Calculated properties

With r2SCAN+rVV10, we obtain for the ligand transfer F* + Ga(NMe2)3 → NMe2* + GaF(NMe2)2, which hands NMe2 to a top Al atom (originally bonded to 2 O and 2 F) on fluorinated α-Al2O3(0001), with 10.2 F per nm² (1.37 nm² cell) (remark: the starting site has a lower form) a product-state length of the new N-Al bond of 1.74 Å.